Calculated properties

[scalar-relativistic r2SCAN] antimony–platinum neutral-atom pair in isolation, for the lowest-energy unrestricted determinant found: S² expectation value at an internuclear distance of 1.5 Å = 0.76, S² expectation value at an internuclear distance of 1.6 Å = 0.76, S² expectation value at an internuclear distance of 1.8 Å = 0.76, S² expectation value at an internuclear distance of 2 Å = 0.76, S² expectation value at an internuclear distance of 2.2 Å = 0.76
[scalar-relativistic r2SCAN] lithium–iron neutral-atom pair in isolation, for the lowest-energy unrestricted determinant found: S² expectation value at an internuclear distance of 0.7 Å = 0.75, S² expectation value at an internuclear distance of 0.8 Å = 0.75, S² expectation value at an internuclear distance of 0.9 Å = 0.76, S² expectation value at an internuclear distance of 1 Å = 0.79, S² expectation value at an internuclear distance of 1.1 Å = 3.89, S² expectation value at an internuclear distance of 1.2 Å = 3.91
[scalar-relativistic r2SCAN] an isolated pair of neutral Mg and Co atoms, lowest electronic state found, spin-unrestricted: S² expectation value at an internuclear distance of 0.45 Å = 0.76, S² expectation value at an internuclear distance of 0.5 Å = 0.76, S² expectation value at an internuclear distance of 0.6 Å = 0.76, S² expectation value at an internuclear distance of 0.7 Å = 0.76, S² expectation value at an internuclear distance of 0.8 Å = 0.75, S² expectation value at an internuclear distance of 0.9 Å = 0.75
[scalar-relativistic r2SCAN] sodium–tantalum neutral-atom pair in isolation, for the lowest-energy unrestricted determinant found: S² expectation value at an internuclear distance of 1.2 Å = 6.11, S² expectation value at an internuclear distance of 1.3 Å = 6.11, S² expectation value at an internuclear distance of 1.4 Å = 6.12, S² expectation value at an internuclear distance of 1.5 Å = 6.12, S² expectation value at an internuclear distance of 1.6 Å = 6.12, S² expectation value at an internuclear distance of 1.8 Å = 6.13
[scalar-relativistic r2SCAN] an isolated pair of neutral C and In atoms, lowest electronic state found, spin-unrestricted: S² expectation value at an internuclear distance of 0.15 Å = 0.75, S² expectation value at an internuclear distance of 0.2 Å = 0.76, S² expectation value at an internuclear distance of 0.25 Å = 0.76, S² expectation value at an internuclear distance of 0.3 Å = 0.76, S² expectation value at an internuclear distance of 0.35 Å = 0.75, S² expectation value at an internuclear distance of 0.4 Å = 0.75
[scalar-relativistic r2SCAN] strontium–iodine neutral-atom pair in isolation, for the lowest-energy unrestricted determinant found: S² expectation value at an internuclear distance of 1.4 Å = 3.76, S² expectation value at an internuclear distance of 1.5 Å = 1.15, S² expectation value at an internuclear distance of 1.6 Å = 0.75, S² expectation value at an internuclear distance of 1.8 Å = 0.75, S² expectation value at an internuclear distance of 2 Å = 0.75, S² expectation value at an internuclear distance of 2.2 Å = 0.75
[scalar-relativistic r2SCAN] rubidium–mercury neutral-atom pair in isolation, for the lowest-energy unrestricted determinant found: S² expectation value at an internuclear distance of 0.35 Å = 3.76, S² expectation value at an internuclear distance of 0.4 Å = 8.77, S² expectation value at an internuclear distance of 0.45 Å = 3.76, S² expectation value at an internuclear distance of 0.5 Å = 3.76, S² expectation value at an internuclear distance of 0.6 Å = 3.76, S² expectation value at an internuclear distance of 0.7 Å = 3.75
[scalar-relativistic r2SCAN] iron–cesium neutral-atom pair in isolation, for the lowest-energy unrestricted determinant found: S² expectation value at an internuclear distance of 1.3 Å = 0.75, S² expectation value at an internuclear distance of 1.4 Å = 0.75, S² expectation value at an internuclear distance of 1.5 Å = 0.76, S² expectation value at an internuclear distance of 1.6 Å = 0.77, S² expectation value at an internuclear distance of 1.8 Å = 0.92, S² expectation value at an internuclear distance of 2 Å = 3.88
[scalar-relativistic r2SCAN] indium–tin neutral-atom pair in isolation, for the lowest-energy unrestricted determinant found: S² expectation value at an internuclear distance of 2.4 Å = 3.76
[scalar-relativistic r2SCAN] zinc–rhenium neutral-atom pair in isolation, for the lowest-energy unrestricted determinant found: S² expectation value at an internuclear distance of 0.8 Å = 0.76, S² expectation value at an internuclear distance of 0.9 Å = 0.76, S² expectation value at an internuclear distance of 1 Å = 0.76, S² expectation value at an internuclear distance of 1.1 Å = 0.77, S² expectation value at an internuclear distance of 1.2 Å = 0.78, S² expectation value at an internuclear distance of 1.3 Å = 0.78
[scalar-relativistic r2SCAN] argon–bromine neutral-atom pair in isolation, for the lowest-energy unrestricted determinant found: S² expectation value at an internuclear distance of 0.5 Å = 3.76, S² expectation value at an internuclear distance of 0.6 Å = 3.76, S² expectation value at an internuclear distance of 0.7 Å = 3.76, S² expectation value at an internuclear distance of 0.8 Å = 0.75, S² expectation value at an internuclear distance of 0.9 Å = 0.75, S² expectation value at an internuclear distance of 1 Å = 0.75
[scalar-relativistic r2SCAN] an isolated pair of neutral Te and I atoms, lowest electronic state found, spin-unrestricted: S² expectation value at an internuclear distance of 2.4 Å = 0.76